Calculated properties

Within r2SCAN+U+rVV10, Br2Cl4Cs2W (space group No. 139) is found to have a band centre from the valence band top (filled shells, Cl 3p) of -2.60 eV.
IrMg2Y (space group No. 63) was studied in r2SCAN meta-GGA, where its plasma frequency equals 3.87 eV, its rms Fermi velocity equals 4.71 ×10⁵ m/s, its resistivity times mean free path equals 16.3 ×10⁻¹⁶ Ω m², its lowest plasma frequency equals 3.21 eV, its highest plasma frequency equals 4.32 eV and its resistivity times mean free path along best axis equals 13.2 ×10⁻¹⁶ Ω m².
AuSb4Te7 (space group No. 164) was studied in r2SCAN+rVV10, where its states at the Fermi level per eV per atom of its element (Au 5d) equals 0.28, its states at the Fermi level per eV per atom of its element (Sb 5s) equals 0.097, its states at the Fermi level per eV per atom of its element (Sb 5p) equals 0.074, its states at the Fermi level per eV per atom of its element (Te 5s) equals 0.008 and its states at the Fermi level per eV per atom of its element (Te 5p) equals 0.33.
Cu4Mg2Y (space group No. 139) was studied in r2SCAN meta-GGA, where its electrons per atom (filled shells, Y 4d) equals 2.5, its band centre from the Fermi level (filled shells, Y 4d) equals -2.31 eV, its electrons per atom (filled shells, Cu 3d) equals 9.8 and its band centre from the Fermi level (filled shells, Cu 3d) equals -3.11 eV.